DFT results

Cs2CdGeS2O2 [C2] was studied in MACE-MPA-0 (machine-learned potential) (remark: doubtful: the cell and its end members may not have kept one structure), where its ΔH_mix relative to Cs2CdGeO4 (I-4) and Cs2CdGeS4 (I-4) equals 64.71 meV atom⁻¹.
Within rSCAN, Cs2CdGeSO3 [P1] (remark: doubtful: it includes the strain energy of another functional's geometry) is found to have a ΔH_mix relative to Cs2CdGeO4 (I-4) and Cs2CdGeS4 (I-4) of 6.951 meV atom⁻¹.
Within rSCAN, Cs2CdGeS3O [#1] (remark: doubtful: it includes the strain energy of another functional's geometry) is found to have a ΔH_mix relative to Cs2CdGeO4 (I-4) and Cs2CdGeS4 (I-4) of 8.167 meV atom⁻¹.